Simulation summary

When Mn2Fe2N (manganese iron nitride) (space group Cmmm) is calculated with DFT-PBE, the largest spin moment on one atom is 2.337 μB.
When GeSc2Se2Te2 (space group I-4m2) (+1% (001) biaxial strain) is calculated with DFT-PBEsol (remark: doubtful: the gap is so narrow that the bands may be inverted), the hole mass (harmonic mean over directions) is 0.266 m_e.